## Zr2NbIn (P4/mmm)
PBEsol results
lowest zone-center optical phonon frequency (negative if imaginary): 132.0 1/cm
basal-plane ρe-ph at 300 K: 33.45 micro-ohm cm
phonon-limited resistivity along the c axis at 300 K: 101.5 micro-ohm cm
λe-ph: 0.764
electronic mean free path ℓ at 300 K: 2.789 nm